First-principles data

monoclinic B$_2$F$_8$Mg (C2/m, no. 12) was studied in r2SCAN+rVV10, where its shear modulus equals 12.2 GPa, its Young's modulus equals 30.5 GPa, its Poisson ratio equals 0.25, its density equals 2.66 g/cm³, its hydrostatic bulk modulus equals 15.7 GPa and its universal anisotropy index equals 3.9.